At the G0W0@r²SCAN, before the exciton level, MgZn3S4 (P-43m) shows a calculated band gap by G0W0, before the exciton of 4.08 eV.